| compound | symmetry | case | theory | remark | result | measured |
|---|---|---|---|---|---|---|
| ordered Hf1.5Zr0.5NTe | P3m1 | - | rSCAN | - | density of states within about 0.2 eV of the Fermi level 0.391 states/eV per atom | - |
| Sb4Se3 | R-3m | biaxially strained by -1.5% in the (0001) plane | PET-OMAD-S+D3(BJ) (machine-learned potential) | - | volume 25.6 Å³ per atom | - |
| ZrHf4Co | P4/mmm | +2.4% uniaxial strain along [001] | DFT-r2SCAN | - | calculated band gap 0.00 eV | - |
| GaCuSO | R3m | - | LDA+U | doubtful: the gap is so narrow that the bands may be crossed or inverted | calculated smallest direct gap 0.049 eV | - |
| ScMnBr5 | C2/c | - | DFT-PBEsol | without LO-TO splitting | highest zone-center phonon frequency 258 cm⁻¹ | - |
| ordered Mg0.25Hg0.25Zn0.5Te | Fmm2 | - | DFT-PBEsol | - | volume 30.8 Å³ per atom | - |
| BiIn2ScTe6 | Cm | - | r2SCAN+D3(BJ) | - | mean electron effective mass 0.27 electron masses | - |
| ε-indium(III) sulfide | - | under uniaxial strain of +0.5% in the [11-20] direction | DFT-HSE06 | - | calculated band gap 1.46 eV | unstrained In2S3 (I41/amd): band gap = 2.1 eV |
| NbTaGe | I4/mmm | - | DFT-r2SCAN | - | elastic constant C33 371.5 GPa; elastic constant C44 44.75 GPa; Poisson's ratio (Hill average) 0.362 | - |
| TiCu2Al4 | R-3m | - | MACE-MPA-0 (machine-learned potential) | - | shear modulus (Hill average) 62.23 GPa; Young's modulus (Hill average) 157.9 GPa; elastic constant C11 194.8 GPa; elastic constant C12 73.59 GPa; elastic constant C13 74.83 GPa; elastic constant C33 188.0 GPa | - |
| WMo2TiSe8 | P3m1 | under uniaxial strain of +2.4% in the [11-20] direction | r2SCAN+D3(BJ) | - | lattice constant a 3.344 Å; lattice constant c 25.78 Å; density 6.918 g/cm³; mean distance to the nearest neighbour 2.527 Å; shortest distance from Mo to its first shell of neighbours 2.525 Å; longest distance from Mo to its first shell of neighbours 2.547 Å | - |
| C14H16N2Se6 | P-1 | at 4 gigapascals | r2SCAN+D3(BJ) | - | lattice constant a 4.205 Å; lattice constant b 9.479 Å; lattice constant c 9.805 Å; density 2.985 g/cm³; mean distance to the nearest neighbour 1.261 Å; mean distance from the Se site to its first shell of neighbours 1.883 Å | - |
| CaV2O4 | Cmcm | - | DFT-HSE06 | not the ground state; doubtful | calculated band gap 0.28 eV | CaV2O4 (calcium ferrite type, Pnma): optical gap = 0.07 eV (polycrystal, optical conductivity) |
| Mg2CdSn2S5 | R3m | - | DFT-r2SCAN | - | volume 20.9 Å³ per atom | - |
| Fe2CoB2 | P4/mbm | - | DFT-PBEsol | - | volume 8.3 Å³ per atom | - |
| Ta3W2Mo3 | Immm | under uniaxial strain of +1.6% in the [010] direction | EAM (force field) | - | volume 16.6 Å³ per atom | - |
| PtNi2CuRu4 | P4mm | - | MACE-MPA-0 (machine-learned potential) | - | elastic constant C44 156.3 GPa; Poisson's ratio (Hill average) 0.317; longitudinal speed of sound in a polycrystal 5.674 km/s; transverse speed of sound in a polycrystal 2.936 km/s; elastic Debye temperature 414.0 K | - |
| Zr5Ge3 | P63/mcm | - | MACE-MPA-0 (machine-learned potential) | - | volume 19.8 Å³ per atom | - |
| ordered Mg0.75Hg0.25Te0.25Se0.75 | R3m | - | PBEsol+D3(BJ) | - | calculated band gap 1.25 eV | - |
| Sc3VFe4 | R-3m | - | DFT-PBEsol | - | density of states within about 0.2 eV of the Fermi level 0.882 states/eV per atom; spin polarisation near the Fermi level -45.54 %; largest spin moment on one atom 0.452 μB | - |
| TiCoGe | P-62m | - | DFT-PBEsol | - | net magnetic moment 0.05 μB per atom | - |
| SnSi5C6 | R3 | -3% strain along [0001], no Poisson relaxation | PET-OMAD-S (machine-learned potential) | - | energy relative to the unstrained cell 15.28 meV/atom; uniaxial stress, positive in tension -14.93 GPa | - |
| Ag2CdSiSe2Te2 | Pm | - | PET-OMat-S (machine-learned potential) | - | volume 29.3 Å³ per atom | - |
| FeAg3F7 | Cmmm | sheared by +3.6% between the [100] and [001] axes | LAK | - | net magnetic moment 0.36 μB per atom | - |